Simulation summary

At the DFT-r2SCAN level, Ba3AlO4F (I4/mcm) shows a cell volume per atom of 16.7 Å^3/atom.
According to PBEsol, with the gap widened to HSE06's, zinc-blende aluminum phosphide (F-43m) (carriers: holes) has a high-frequency dielectric constant with the band gap corrected to the HSE06 value of 7.3 and a static dielectric constant with the band gap corrected to the HSE06 value of 9.5.
According to HSE06+D3, ordered Ga0.5Al0.5Te (R3m) has a theoretical minimum direct band gap of 1.85 eV, a crystal density of 5.05 g/cm³ and a ΔE vs. competing phases of 5 meV atom⁻¹.
According to DFT-r2SCAN, Sc2BS (R-3m) has a net magnetic moment μ of 0.00 Bohr magnetons per atom.
According to DFT-r2SCAN, TiTc3 (Fm-3m) has an incompressibility of 269 GPa.
At the r2SCAN+rVV10 level, As2O2S (P1) shows a crystal density of 3.45 g/cm³, a ΔE vs. competing phases of 31 meV atom⁻¹ and a cohesive energy (E_coh) of 3.87 eV/atom.
At the Boltzmann equation in the hybrid HSE06+D3 level, B2OS2 (P-3m1) (temperature: 300) shows an orientationally averaged κ_ph at room temperature from the BTE with HSE06 force constants of 50.87 W/mK, a LTC in the most thermally resistive direction at room temperature from the phonon Boltzmann equation at the HSE06 level of 6.95 W/mK, a ratio of largest to smallest principal lattice thermal conductivity at room temperature from the phonon Boltzmann equation at the HSE06 level of 10.48, an average phonon linewidth-to-frequency ratio at room temperature from the Boltzmann transport equation with HSE06 of 1.00 % and a wave-like tunneling fraction of κ_L at room temperature from the Boltzmann transport equation with HSE06 of 0.00 %.
According to DFT-r2SCAN, strontium orthoplumbate (Pbam) has a crystal density of 6.75 g/cm³, a ΔE vs. competing phases of -42 meV atom⁻¹ and a cohesive energy (E_coh) of 4.79 eV/atom.